[LAK on r²SCAN geometries] low-density amorphous InGaZnO4 (5.53 g/cm³), Ga atom (bonded to 4 O at 1.80 to 1.89 Å) (the higher in coupling of 2 such), defect-free, quenched sample 5 (remark: such values missed their lab check; a learned potential made the glass): nuclear quadrupole coupling constant C_Q of ⁷¹Ga = 24.6 MHz
[HSE06-D3(BJ)//r²SCAN+rVV10] amorphous Al2O3 with 7.2 OH/nm², butyl(dimethylamino)dimethylsilane adsorbed, 2.22 nm² cell (remark: not checked against measurements; one patch of a glass that a learned potential made; the slab has a lower form): non-dissociative adsorption energy (negative if bound) = -1.47 eV
[r²SCAN on HSE06 geometries] 4H-SiC (#186), pair made of a N atom occupying a C lattice site and a F atom occupying a C lattice site, 4H polytype, charge +1, spin 1/2, on the hexagonal site of C and the quasi-cubic site of C, about C1 symmetry (remark: this charge is never the stable one): total spin-up minus spin-down population of the C atoms = 0.26 electrons, total spin-up minus spin-down population of the F atoms = 0.05 electrons, total spin-up minus spin-down population of the N atoms = 0.00 electrons, total spin-up minus spin-down population of the Si atoms = 0.69 electrons
[transition-state theory on r²SCAN+rVV10] a-MoO3 with 4.1 OH/nm² (Mo native oxide model), reaction OH* + BuSH → SBu* + H2O (BuSH = butanethiol), 1.46 nm² cell, gas at 10 Pa (remark: this method missed its lab check on sticking probabilities; one patch of a glass that a learned potential made; with estimated vibrations): log10 of the net rate per site in s⁻¹ at 150 °C, ignoring competing reactions = -12.1, log10 of the net rate per site in s⁻¹ at 250 °C, ignoring competing reactions = -9.3, log10 of the net rate per site in s⁻¹ at 350 °C, ignoring competing reactions = -7.4, log10 of the net rate per site in s⁻¹ at 450 °C, ignoring competing reactions = -6.0
[CCSD(T)//ωB97X-D3(BJ)] gas-phase dissociative electron attachment e⁻ + WO2(NMe2) → WO(NMe2) + O⁻ (remark: not checked against measurements): thermochemical threshold at 0 K = 6.17 eV
[transition-state theory on HSE06-D3(BJ)//r²SCAN+rVV10] silicon (100) surface, 2×1 dimer reconstruction, with one chlorine atom on each dimer atom, reaction Ru(dmbd)(CO)3 → Ru(dmbd)(CO)2* + CO (Ru(dmbd)(CO)3 = tricarbonyl(2,3-dimethylbutadiene)ruthenium), 1.18 nm² cell, gas at 10 Pa (remark: not checked against measurements): E_a,des of the gaseous product at 250 °C (Arrhenius) = 0.09 eV, log10 of the rate coefficient for desorption of the gaseous product in s⁻¹ at 250 °C = 12.6
[ωB97M-V/SMD//B3LYP-D4] the aqueous cleavage of the Ge-Ge bond of Ge(SiH3)2(OH)-GeH3 (a cluster model of SiGe) by F⁻, 3 further explicit waters, etchant at 1 mol/L, direct path with no adduct (remark: this method missed its lab check; no saddle was found, so a constrained structure stands in for it): G(TS1) − G(separated reactants) for Ge-F formation and Ge-Ge cleavage at 25 °C = 118.5 kJ/mol
[r²SCAN+rVV10] clean copper (111) surface, inhibitor layer of hexanethiol (bound by HexSH → C6H13S* + ½ H2), 1.48 nm² cell, 0.7 molecules per nm²: average S-Cu bond length to the surface = 2.26 Å, mean Bader charge of the largest adsorbed fragment of a molecule = -0.40 e, difference in cell dipole moment, inhibited minus uninhibited surface (positive if its positive end points outward) = 0.59 e Å
[r2SCAN] amorphous In-Ga-Zn oxide (In:Ga:Zn = 4:2:3), O atom (bonded to 1 Ga and 3 Zn; 3.22 Å from the defect) at an O vacancy holding one H (charge +1; as H on metal; the missing O was bonded to 3 In; nearest metals In at 2.0 Å, In at 2.5 Å, Zn at 2.8 Å, In at 2.9 Å and In at 3.3 Å) (remark: not checked against measurements; a learned potential made the glass; without the cell's charged background, about 0.2 eV higher per unit of positive charge; with the core hole its sign may differ): initial-state chemical shift of the O 1s binding energy from its mean in the defect-free film = 0.16 eV, O 1s binding energy shift in the initial-state approximation, relative to the same atom without the defect = 0.16 eV
[optB88-vdW//r²SCAN+rVV10] amorphous Si3N4 with 4.3 NH2 and 4.3 NH per nm², (cyclopentadienyl)tris(dimethylamido)hafnium adsorbed on a full inhibitor layer of pivalic acid (bound by tBuCOOH + NH2* → C5H9O2* + NH3; 3.4 per nm²), 1.16 nm² cell (remark: not checked against measurements; one patch of a glass that a learned potential made; the slab has a lower form): non-dissociative adsorption energy (negative if bound) = -0.99 eV
[LDA] wurtzite-type GaN with beryllium substituted on 25% and hafnium on 25% of the cation sites, stress-free, one quasi-random Ga24Be12Hf12N48 cell (remark: the same calculation in r2SCAN+rVV10 missed its lab check): ε_∞,⊥ = 6.36, extraordinary component of the high-frequency dielectric tensor, E ∥ c = 6.59
[r²SCAN+rVV10//rev-vdW-DF2] N2H4 adsorbed on the Ru(10-15) surface (remark: the same calculation in rev-vdW-DF2 missed its lab check on binding energies): free energy of adsorption with harmonic vibrational contributions at 200 °C and 10 Pa = -0.98 eV, free energy of adsorption with harmonic vibrational contributions at 300 °C and 10 Pa = -0.72 eV, free energy of adsorption with harmonic vibrational contributions at 400 °C and 10 Pa = -0.47 eV
[r²SCAN+rVV10] O vacancy near the monoclinic-HfO2(001)/amorphous-SiO2 interface, 1.5 Å into the monoclinic HfO2 from interface 1, total charge 0, reaction: the O vacancy + H2 → 2 H on its cations (remark: one path at one site in one model; the H2 is bound to the site; the start was held apart, and is no minimum; a doubtful saddle; no saddle lies above both ends; not checked against measurements): forward reaction barrier = 0.00 eV
[DD-RSH-CAM] 2H-MoS2, Ru atom occupying a Mo lattice site: max. stable charge state q = 1 e
[LAK on r²SCAN geometries] amorphous multicomponent oxide with In, Ga and Zn cations in a mole ratio of 2:1:1, O atom (bonded to 1 In, 2 Ga and 1 Zn; 2.05 Å from the defect) at interstitial H (charge -1; as a hydroxyl; nearest metals Ga at 2.4 Å, Zn at 2.6 Å, Ga at 2.6 Å, Ga at 2.6 Å and In at 2.9 Å) (remark: such values missed their lab check; a learned potential made the glass; the structure isn't a minimum in HSE06; metals trap two of the electrons, and in HSE06 such forms are almost never as stable as charge +1; includes a lasting rearrangement of the glass; the sign means little, as η is near 1): ¹⁷O quadrupolar coupling constant C_Q = 2.01 MHz
[ωB97M-V//ωB97X-D3(BJ)] bimolecular oxidative-addition reaction between Ni(CO)3(g) and CH3OH(g) producing NiH(CH3O)(CO)3(g) (remark: this method missed its lab check on transition metals' reaction enthalpies; the path may end in a higher isomer of the product): enthalpy of reaction at 298 K = 118.7 kJ/mol, ΔG_r at 1 bar and 100 °C = 174.8 kJ/mol, ΔG_r at 1 bar and 200 °C = 190.5 kJ/mol, ΔG_r at 1 bar and 300 °C = 206.1 kJ/mol, ΔG_r at 1 bar and 400 °C = 221.5 kJ/mol